Simulation summary

Task: estimate the r2SCAN result for C1 N2 Nb1 Ta2 (Pm, #6) (strained +3% in shear between [100] and [010]).
Answer: average distance from each atom to its closest neighbor 2.079 angstrom, shortest Ta–X distance (X in the first shell) 2.030 angstrom and longest center-to-vertex distance in the Ta coordination polyhedron 2.202 angstrom

Task: estimate the AM05 result for TiNb2CN2 (P3m1).
Answer: theoretical band gap Eg 0.00 eV

Q: What does PBEsol give for Ag1 In1 Ti1 (P63/mmc, #194)?
A: The lowest zone-center optical phonon frequency (negative if imaginary) is 51.42 cm-1, the phonon resistivity ρph perpendicular to c at T = 300 K is 90.97 μΩ-cm, the phonon-limited resistivity along the c axis at 300 K is 15.67 μΩ-cm, the electron-phonon coupling strength λ is 0.432 and the conduction-electron mean free path at 300 K is 3.196 nm.

Q: What does GFN1-xTB (tight binding) give for Al2 B6 N5 P3 (P3m1, #156) (remark: without LO-TO splitting)?
A: The top zone-centre optical mode is 1017 cm-1.

Q: What does PET-OMat-S (machine-learned potential) give for Ga1 Ti3 Zn2 (P-3m1, #164)?
A: The atomic volume is 15.6 A^3/atom.

Q: What does PBEsol give for Cu1 Na4 O2 Rb1 Se1 (P4/mmm, #123)?
A: The formation enthalpy is -1.06 eV atom⁻¹.

Q: What does r2SCAN+rVV10 give for Ge1 Mo1 Y1 (P4/nmm, #129)?
A: The atomic volume is 19.7 A^3/atom.

Q: What does PBEsol give for Pb3 S2 Se2 Sn1 (Cmmm, #65)?
A: The K0 is 57 GPa.

Q: What does r2SCAN give for Bi1 In4 Ni4 Sb3 (P-43m, #215)?
A: The atomic volume is 20.5 A^3/atom.

Task: estimate the PBEsol result for CaGeTe2 (R-3m).
Answer: conduction-band effective mass 0.19 m₀

Task: estimate the N12 result for Cs1 H4 K1 Rb2 (P4/mmm, #123) (under biaxial strain of -4.5% in the (001) plane, other dimensions fixed).
Answer: lowest zone-center optical phonon frequency (negative if imaginary) 23.89 cm-1

Task: estimate the PBEsol result for Ga3Al2Bi3Sb2 (C2) (+0.8% biaxial strain in the (001) plane).
Answer: lowest zone-center optical phonon frequency (negative if imaginary) 49.39 cm-1